PdLi₂O₂ (space group Immm), Li antisite on the Pd site
functional: r2SCAN with HSE06 band edges
remark: further charges may be stable
number of unpaired electrons (q = 0): 1
number of unpaired electrons (q = -1): 0.00

(001)-oriented Mg₇La₄Ge₆ surface (space group C2/m), top layer half a layer of Mg, then LaMg
functional: r²SCAN
surface energy γ: 0.92 J m⁻²

CaF2-type CoSi₂, Ga at infinite dilution
functional: r²SCAN
remark: it replaces Si
solution enthalpy at the solid solubility limit: 0.51 eV
solute misfit volume: 3.3 Å³ per solute atom

(110)-oriented Ga₂Zr₃ surface (space group P4/mbm), top layer half a layer of Zr, then Zr
functional: r²SCAN
surface energy γ: 2.08 J m⁻²